Computed values

According to ωB97X-D3(BJ), gaseous SrH⁺ (singlet, cation of: strontium monohydride) has a Hirshfeld charge on Sr of 1.29 e and a Hirshfeld charge on H of -0.29 e. At the DFT-r2SCAN level, a near-interface Si vacancy in HfO2/Si(001) (4-fold Si-coordinated site in Si, 3.1 Å away from interface 1, where the upper Si(001) face meets HfO2) (remark: one site in one model; one charge is only metastable; includes a wider rearrangement of the stack; the same calculation in HSE06 missed its lab check) shows an Et − Ev (0/-1), Si of 0.81 eV and an Et − Ev (0/-2), Si of 0.79 eV. At the ωB97M-V//ωB97X-D3(BJ) level, the gas-phase dissociative ionization e⁻ + ZrCl3(NHtBu) → ZrCl3 + NHtBu⁺ (rearranged) + 2 e⁻ (remark: not checked against measurements) shows a thermodynamic threshold energy at 0 K of 9.06 eV. According to ωB97M-V/SMD//B3LYP-D4, the intermediate in the aqueous oxidation of the In-As bond of In(OH)2(H2O)-AsH2 (a cluster model of InAs) by HO2⁻ (3 further explicit waters, etchant at 1 mol/L, multistep oxidation; at this point: with the bond whole and no new group other than water on the metal after the oxidant has split) has an In-As WBO (bond to leaving group) of 0.33, an IAO charge on the central In atom of 1.45 e and a q_IAO(leaving As) of 0.70 e. At the LAK on r²SCAN geometries level, an H atom (of a hydroxyl; nearest O at 0.969 and 2.25 Å; its O has Ga at 2.01 Å (which has 5 O), Ga at 2.10 Å (5 O), Ga at 2.17 Å (5 O)) at an O vacancy holding two H (charge +2; as one H on metal and a hydroxyl; the missing O was bonded to 1 In and 2 Ga; nearest metals Ga at 2.0 Å, In at 2.0 Å, Ga at 2.5 Å, Zn at 3.5 Å and Ga at 3.5 Å) in amorphous In-Ga-Zn oxide (In:Ga:Zn = 2:3:1) (remark: such values missed their lab check, which had only other elements; a learned potential made the glass) shows a C_Q(²H) of 0.287 MHz and an asymmetry parameter η of the electric field gradient tensor of 0.03. According to HSE06 on r²SCAN geometries, an excess In atom in a SiC:H dielectric with 42% H (q = 0, mean over supercells) (remark: not checked against measurements; the glass is a bond-switching model) has a barrier to diffuse 10 Å from its lowest-energy site of 1.92 eV. According to LAK on r²SCAN geometries, a Ga atom (bonded to 4 O; 3.95 Å from the defect) at an O vacancy holding two H (charge 0; as two H on metals; the missing O was bonded to 1 In, 1 Ga and 1 Zn; nearest metals Ga at 2.0 Å, Zn at 2.2 Å, In at 2.2 Å, Ga at 3.0 Å and Zn at 3.7 Å) in underdense amorphous InGaZnO4 of density 4.75 g/cm³ (remark: such values missed their lab check; a learned potential made the glass; the sign means little, as η is near 1) has a NQCC C_Q for Ga-71 of 9.0 MHz. According to rev-vdW-DF2, an adlayer of PhEt on Ru(10-15) (1.69 nm² cell, PhEt: ethylbenzene) (remark: not checked against measurements) has an average binding energy per adsorbate at 0.6 per nm², with negative meaning bound of -2.76 eV, an average binding energy per adsorbate at 1.2 per nm², with negative meaning bound of -2.55 eV, an average binding energy per adsorbate at 1.8 per nm², with negative meaning bound of -2.55 eV and an average binding energy per adsorbate at 2.4 per nm², with negative meaning bound of -2.47 eV.